[r²SCAN+rVV10] OH-terminated amorphous Al2O3 (7.2 OH nm⁻²), reaction Mo(MeCp)(CO)2(NO) → Mo(MeCp)(CO)(NO)* + CO (Mo(MeCp)(CO)2(NO) = dicarbonyl(methylcyclopentadienyl)(nitrosyl)molybdenum) at a full inhibitor layer of acetic acid (bound by AcOH + OH* → C2H3O2* + H2O; 5.4 per nm²), less one molecule per cell,, supercell area of 1.11 nm² (remark: one patch of a glass that a learned potential made; the reference layer relaxed to a lower form; the slab has a lower form): reacting Mo–O bond distance at the saddle point = 2.46 Å, reacting Mo–C bond distance at the saddle point = 2.50 Å
[r²SCAN+rVV10] OH-terminated amorphous SiO2 (4.1 OH nm⁻²), reaction Mo(CO)6 → Mo(CO)5* + CO at a full inhibitor layer of butyltrihydroxysilane (bound by Si(nBu)(OH)3 + H* → SiC4H11O2* + H2O; 2.8 per nm²), less one molecule per cell,, supercell area of 1.45 nm² (remark: an unconfirmed saddle; one patch of a glass that a learned potential made; the slab has a lower form): reacting Mo–O bond distance at the saddle point = 2.78 Å, reacting Mo–C bond distance at the saddle point = 2.95 Å